Calculated properties

1. C16H14MnN8 (P21/c): r2SCAN+rVV10 shifted to the HSE06 gap onset of direct absorption at 1 per μm 4.17 eV, calculated onset above band gap 0.26 eV, onset of direct absorption at 10 per μm 6.14 eV, direct absorption at 589 nm 0.00 per μm, efficiency of an ideal solar cell 0.5 μm thick by direct absorption 0.0 %
2. GaCu₂NdSr₂O₇ (Ima2): r2SCAN shifted to the HSE06 gap (remark: 4f levels left out) onset of direct absorption at 1 per μm 3.27 eV, calculated onset above band gap 0.57 eV, onset of direct absorption at 10 per μm 3.46 eV, direct absorption at 589 nm 0.00 per μm, efficiency of an ideal solar cell 0.5 μm thick by direct absorption 1.9 %